{"compound": "CuAl2", "space_group": "I4/mcm", "system": "free-standing 0.62 nm diameter [110] nanowire, 18 atoms per repeat, as Al12Cu6", "method": "PBEsol on rescaled r²SCAN geometries", "remark": "this method missed its lab check on elements' work functions; run without spin, though it may be magnetic", "work function Φ [eV]": 4.25}
{"compound": "the reaction ring-C6* → chain-C6* on Si-terminated MnP-type RhSi(011) (axes b < a < c)", "system": "chain-C6: a chain of bare carbon atoms, ring-C6: a ring of bare carbon atoms", "method": "rev-vdW-DF2", "breaking C–C bond length in the transition state [Å]": 2.03, "modulus of the imaginary harmonic frequency of the transition structure on a rigid slab [1/cm]": 416, "net atomic Bader charges summed over the adsorbate in the transition state [e]": -2.46, "ZPE difference between transition state and initial state [eV]": -0.06}
{"compound": "amorphous GeSe2 with one added Cu atom", "system": "mean over the most stable site of each cell", "method": "r²SCAN+rVV10 on r²SCAN geometries", "remark": "not checked against measurements; a learned potential made the glass; the guest binds to a flaw of the glass in some cells; a charge between them is left out, as it didn't stay on the guest", "transition level (1+/1-) above E_v [eV]": 0.58}
{"compound": "the gas-phase dissociation SiH3(NMe2) → SiH2(NMe2) + H", "method": "CCSD(T)//ωB97X-D3(BJ)", "remark": "not checked against measurements", "bond dissociation energy at 0 K [eV]": 3.78}
{"compound": "a-SiO2 (4.1 OH/nm²)", "system": "reaction O-[C3H9Si]* + Hf(NEtMe)4 → O-Hf(NEtMe)3* + [C3H9Si]NEtMe (Hf(NEtMe)4 = tetrakis(ethylmethylamido)hafnium) at a full inhibitor layer of (dimethylamino)trimethylsilane (bound by SiMe3(NMe2) + H* → SiC3H9* + C2H7N; 2.8 per nm²), surface cell area 1.45 nm², p = 10 Pa", "method": "transition-state theory on r²SCAN+rVV10", "remark": "not checked against measurements; a higher saddle may lie on the way; from a constrained structure, not a true saddle; one patch of a glass that a learned potential made; the slab has a lower form; with estimated vibrations", "log₁₀ of the Arrhenius prefactor for the surface reaction starting from the adsorbed state, in s⁻¹, at 250 °C": 8.7, "decadic logarithm of the rate coefficient in s⁻¹ for reaction out of the adsorbed state at 250 °C": -16.8}
{"compound": "Cu2O(100) with 5.6 bridging OH per nm² (a model of copper's native oxide)", "system": "reaction [C2H5O]* + MoCl5 → Cl* + [C2H5O]MoCl4 at a full inhibitor layer of ethanol (bound by EtOH + OH* → C2H5O* + H2O; 5.6 per nm²), 1.43 nm² cell, gas at 10 Pa", "method": "transition-state theory on rev-vdW-DF2//r²SCAN+rVV10", "remark": "not checked against measurements; from a constrained structure, not a true saddle; other bonds change too; with estimated vibrations", "base-10 logarithm of the reverse rate coefficient in s⁻¹ at 400 °C": 4.3}
{"compound": "gaseous InMe(OMe)2⁺", "system": "doublet, cation of: dimethoxo(methyl)indium", "method": "ωB97X-D3(BJ)", "q_Hirshfeld(In) [e]": 0.86, "Hirshfeld partial charge on the methyl (Me) ligand [e]": 0.04, "lowest Hirshfeld group charge among the methoxy ligands [e]": -0.17, "max q_Hirshfeld(OMe ligand) [e]": 0.27, "Hirshfeld spin density on In": 0.01, "CH3 spin population (Hirshfeld)": 0.00}
{"compound": "anatase cell of 8 TiO2 units with 1 Be and 2 Sb occupying Ti positions", "system": "lowest-energy config. found, stress σ = 0", "method": "HSE06 on r²SCAN+rVV10 geometries", "remark": "the same calculation in r2SCAN+rVV10 missed its lab check; the rutile cell is partly reconstructed; these methods wrongly put other TiO2 phases below rutile", "relative phase energy E − E(rutile) [meV per formula unit]": 48.3}
{"compound": "a-In–Ga–Zn–O with cation ratio In:Ga:Zn = 5:1:3", "system": "Zn atom (bonded to 4 O; 2.99 Å from the defect) at an O vacancy (charge +2; the missing O was bonded to 1 Ga and 2 Zn; nearest metals Zn at 2.4 Å, Ga at 2.5 Å, Zn at 2.7 Å, Zn at 3.0 Å and Zn at 3.4 Å)", "method": "DFT-r2SCAN", "remark": "not checked against measurements; a learned potential made the glass; includes a lasting rearrangement of the glass; without the cell's charged background, about 0.2 eV higher per unit of positive charge; with the core hole its sign may differ", "initial-state contribution to the Zn 1s binding energy shift from the average over Zn atoms in the defect-free film [eV]": 0.66, "initial-state Zn 1s core-level binding energy shift relative to the same atom in the defect-free structure [eV]": 0.25}
{"compound": "cubic In2O3", "system": "substitutional fluorine impurity at the oxygen site neighboring a fluorine interstitial defect, charge 0, atom: F with 3 In at 2.11 to 2.27 Å, 1 F at 2.38 Å and 2 O at 2.63 to 2.70 Å, part of the defect", "method": "PBEsol ΔSCF on r²SCAN geometries", "remark": "such values missed their lab check, which had only other elements", "F 1s XPS chemical shift vs. F on the O site (q = +1) [eV]": -0.69}
{"compound": "P42/nmc-phase ZrO2 with 12.5% Ge on the cation sublattice, dopants filling neighbouring cation planes one by one, the planes normal to the b axis of the polar phase", "system": "Zr28Ge4O64 supercell, cell shape and volume relaxed to zero stress", "method": "r²SCAN+rVV10", "remark": "not checked against measurements", "short lattice constant of the pseudocubic cell [Å]": 5.024, "b_pc (a_pc ≤ b_pc ≤ c_pc) [Å]": 5.086, "largest pseudocubic lattice parameter [Å]": 5.160}
{"compound": "gas-phase EI fragmentation pathway TaF3Cl + e⁻ → TaF3 + Cl⁺ + 2e⁻", "method": "ωB97M-V//ωB97X-D3(BJ)", "remark": "not checked against measurements", "0 K thermochemical threshold energy [eV]": 17.06}
{"compound": "isolated Ru adatom on Ir(111)", "method": "r²SCAN+rVV10", "remark": "this method missed its lab check on barriers; functionals disagree on its spin", "lowest hopping diffusion barrier [eV]": 0.247}
{"compound": "Mo(OH)Cl4 on Mo(111)", "method": "optB88-vdW//rev-vdW-DF2", "remark": "the same calculation in rev-vdW-DF2 missed its lab check; some starts fell apart, so it may be short-lived", "energy of formation from Mo(s), HCl(g), H2O(g) and H2(g) [eV]": -7.78}
{"compound": "low-density a-InGaZnO4 model with ρ = 5.24 g·cm⁻³", "system": "Ga atom (bonded to 4 O; 3.21 Å from the defect) at an O vacancy holding one H (charge -1; as H on metal; the missing O was bonded to 2 Ga and 1 Zn; nearest metals Ga at 2.0 Å, Ga at 2.2 Å, In at 2.6 Å, Zn at 2.6 Å and Ga at 3.3 Å)", "method": "LAK on r²SCAN geometries", "remark": "such values missed their lab check; a learned potential made the glass; it may ionize in a larger cell; metals trap two of the electrons, and in HSE06 such forms are almost never as stable as charge +1", "nuclear quadrupole coupling constant C_Q of ⁷¹Ga [MHz]": 21.2}
{"compound": "CH3C(C)CCH2 on Ru(0001)", "method": "rev-vdW-DF2", "Bader net charge Q_ads [e]": -0.85, "work function change upon adsorption at one adsorbate per 1.02 nm² [eV]": -0.52, "top harmonic vibrational frequency of the adsorbed species [1/cm]": 3023}
{"compound": "gaseous Ir(iPr-amd)", "system": "name: (N,N'-diisopropylacetamidinato)iridium", "method": "r²SCAN-D4//ωB97X-D3(BJ)", "remark": "not checked against measurements", "vertical ionization energy [eV]": 5.84, "adiabatic ionization energy [eV]": 5.68, "EA_vert [eV]": 0.46}
{"compound": "nitrogen-on-oxygen substitutional defect in amorphous indium-gallium-zinc oxide (In:Ga:Zn molar ratio of 10:1:1)", "system": "parent site O, CN = 4: Zn (2.03 Å), In (2.13, 2.16, 2.37 Å)", "method": "DD-PBE0", "remark": "a learned potential made the glass; not checked against measurements, and a related check on crystals missed; one site in one model", "O vacancy filling energy relative to ½N2 (q = 0 empty, q = -1 filled, E_F at the CBM, negative if exothermic) [eV]": 0.67, "O vacancy filling energy relative to ½N2 (q = +2 empty, q = -1 filled, E_F at the CBM, negative if exothermic) [eV]": 0.58}
{"compound": "an isolated pair of neutral W and Pb atoms", "system": "lowest electronic state found, classical scattering by the repulsive part of the potential, by centre-of-mass energy", "method": "scalar-relativistic MP2", "remark": "not checked against measurements; less sure, as one determinant describes the pair poorly", "diffusion cross section at 100 eV [Å²]": 5.97, "diffusion cross section at 300 eV [Å²]": 3.91}
{"compound": "hexagonal WC", "space_group": "P-6m2", "system": "unsupported nanowire of diameter 0.61 nm with its axis along [0001], made, 8 atoms per unit cell, composition W4C4", "method": "DFT-r2SCAN", "remark": "partly reconstructed from the ideal cut; magnetic here, unlike the bulk, perhaps spuriously; functionals differ widely on its moments", "density of states at the Fermi level [states/(eV atom)]": 0.233}
{"compound": "zinc- and niobium-codoped wurtzite GaN, with 33.3% and 16.7% of cation sites occupied, respectively", "system": "relaxed lattice parameters and positions (zero stress), one Ga24Zn16Nb8N48 SQS, no configurational averaging", "method": "DFT-PBEsol", "remark": "not checked against measurements", "open-circuit LA velocity along c, v_L^D [km/s]": 6.51}
{"compound": "dissociative ionization of gas-phase As(O)H by electron impact to give AsH⁺ + O + 2e⁻", "method": "ωB97M-V//ωB97X-D3(BJ)", "remark": "not checked against measurements", "0 K thermochemical threshold energy [eV]": 13.99}
{"compound": "He–Xe pair (neutral atoms, isolated)", "system": "unrestricted formalism, lowest electronic state obtained", "method": "scalar-relativistic LDA", "remark": "unlike r2SCAN's", "N↑ − N↓ at 0.125 Å separation": 0.00}
{"compound": "CH3CH2CH3(ads) → CH3CH2CH2(ads) + H(ads) on Si-terminated C54-phase TiSi2(111)", "method": "RPBE//rev-vdW-DF2", "remark": "not checked against measurements", "surface reaction energy ΔE, each adsorbate in its own cell [eV]": 0.43}
{"compound": "pristine (100) surface of TiN", "system": "acetone adsorbed, surface cell area 1.16 nm², p = 10 Pa", "method": "transition-state theory on r²SCAN+rVV10", "remark": "not checked against measurements", "log10 of the equilibrium fractional coverage by the intact molecule at 250 °C, ignoring reactions": -2.1}
{"compound": "D022 Al3Ti(112) / 2.4 O atoms per nm² / D022 Al3Ti(112) junction", "system": "bottom-up layer sequence, 0° between close-packed rows, leads aligned with one another", "method": "DFT-r2SCAN", "remark": "this method missed its lab check; an idealized interface; it has moments that may be an artifact", "smallest work of separation among the possible fracture planes [J/m^2]": 2.45}
{"compound": "hexagonal Pd2Si", "space_group": "P-62m", "system": "randomly distributed O interstitials, defect-to-lattice-site ratio 5.8:100, frozen ions, orientationally averaged", "method": "PBEsol + Kubo-Greenwood", "remark": "not checked against measurements; part may come from the host's own distortion; many defects may have changed form on relaxing; a cell changed shape, which a film might not allow", "residual resistivity ρ_0 [μΩ cm]": 144, "ρ_res/c (c = defect concentration) [μΩ cm per % of sites]": 25}
{"compound": "hydroxylated monoclinic HfO2(-111) with 2.3 terminal and 2.3 bridging OH/nm²", "system": "reaction O-H* + Ru(EtCp)2 → O-Ru(EtCp)* + EtCpH (first ligand exchange), surface cell area 1.31 nm²", "method": "HSE06-D3(BJ)//r²SCAN+rVV10", "remark": "not checked against measurements; the reference surface relaxed to a lower form", "pre-reaction adsorption energy, negative when bound [eV]": -1.31, "reaction energy from separated reactants to separated products [eV]": 1.87, "overall reaction energy at the best site found, separated reactants to separated products [eV]": 0.54, "reaction energy from separated reactants to adsorbed products, before desorption [eV]": 0.55, "desorption energy of the gas-phase product [eV]": 1.32}
{"compound": "gas-phase EI fragmentation pathway C2H5F + e⁻ → C2H5 + F⁺ + 2e⁻", "system": "parent molecule: fluoroethane", "method": "CCSD(T)//ωB97X-D3(BJ)", "0 K thermochemical threshold energy [eV]": 22.12}
{"compound": "a-In–Ga–Zn–O with cation ratio In:Ga:Zn = 1:2:1", "system": "O atom (bonded to 1 In, 1 Ga and 1 Zn; 3.61 Å from the defect) at an O vacancy holding two H (charge 0; as two H on metals; the missing O was bonded to 3 In; nearest metals In at 2.1 Å, In at 2.1 Å, In at 2.1 Å, Ga at 3.2 Å and Zn at 3.7 Å)", "method": "HSE06 on r²SCAN geometries", "remark": "such values missed their lab check; a learned potential made the glass; the sign means little, as η is near 1", "nuclear quadrupole coupling constant C_Q of ¹⁷O [MHz]": 4.22}
{"compound": "lanthanum-doped wurtzite AlN (8.33% of cation sites)", "system": "stress-free, Al44La4N48 SQS supercell, one configuration, monodomain", "method": "DFT (LDA)", "remark": "not checked against measurements", "elastic constant C11 [GPa]": 328, "elastic constant C12 [GPa]": 140, "elastic constant C13 [GPa]": 114, "elastic constant C33 [GPa]": 325, "elastic constant C44 [GPa]": 92}
{"compound": "sinoite (Si2ON2)", "system": "molybdenum interstitial defect, μ_i = μ_i(pure element) for every species", "method": "rev-vdW-DF2 with HSE06 band edges", "remark": "a lower state may be missing; not checked against measurements", "defect formation energy with E_F halfway between the VBM and CBM [eV]": 6.37, "thermodynamically stable charge state at E_F = E_VBM + E_g/2 [e]": 1}